First-principles data

compound	symmetry	system	functional	result
Ni4Pd3Co	P4/mmm, #123	-	EAM (force field)	G_VRH 50.95 GPa; VRH Young's modulus 137.6 GPa; stiffness matrix element C11 234.9 GPa; stiffness matrix element C12 90.73 GPa; stiffness matrix element C13 137.7 GPa; stiffness matrix element C33 179.5 GPa
La5CSe4	I4	-	SevenNet-0 (machine-learned potential)	G_VRH 28.29 GPa; VRH Young's modulus 74.09 GPa; stiffness matrix element C11 121.9 GPa; stiffness matrix element C12 43.25 GPa; stiffness matrix element C13 29.33 GPa; stiffness matrix element C33 135.3 GPa
Pt5Co4	I4/mmm, #139	-	PET-OMat-S (machine-learned potential)	G_VRH 83.90 GPa; VRH Young's modulus 217.8 GPa; stiffness matrix element C11 308.6 GPa; stiffness matrix element C12 84.89 GPa; stiffness matrix element C13 148.0 GPa; stiffness matrix element C33 240.8 GPa
La3ScPt4	P4/mmm	on the lattice of Ca3ScPt4	PBEsol	G_VRH 27.80 GPa; VRH Young's modulus 78.92 GPa; stiffness matrix element C11 176.0 GPa; stiffness matrix element C12 143.9 GPa; stiffness matrix element C13 159.5 GPa; stiffness matrix element C33 228.7 GPa
GaIn4AsP4	R3m	-	PET-OMat-S (machine-learned potential)	G_VRH 31.33 GPa; VRH Young's modulus 79.75 GPa; stiffness matrix element C11 106.1 GPa; stiffness matrix element C12 38.07 GPa; stiffness matrix element C13 30.41 GPa; stiffness matrix element C33 117.0 GPa
PdCoFe2	P-6m2, #187	-	EAM (force field)	G_VRH 47.31 GPa; VRH Young's modulus 129.0 GPa; stiffness matrix element C11 224.5 GPa; stiffness matrix element C12 148.6 GPa; stiffness matrix element C13 99.54 GPa; stiffness matrix element C33 271.4 GPa
IrZnBr6	P3, #143	-	PET-OMAD-S (machine-learned potential)	G_VRH 7.86 GPa; VRH Young's modulus 20.75 GPa; highest phonon frequency at q = 0 for the cell used in the calculation 271.6 1/cm; Poisson's ratio from the Hill-averaged bulk and shear moduli 0.319; longitudinal sound speed in the polycrystalline material 2.223 km s⁻¹; polycrystalline shear wave velocity 1.146 km s⁻¹
CoPt12Ni3	P4/mmm	-	MACE-MPA-0 (machine-learned potential)	G_VRH 80.22 GPa; VRH Young's modulus 216.8 GPa; stiffness matrix element C11 319.1 GPa; stiffness matrix element C12 205.1 GPa; stiffness matrix element C13 205.4 GPa; stiffness matrix element C33 318.8 GPa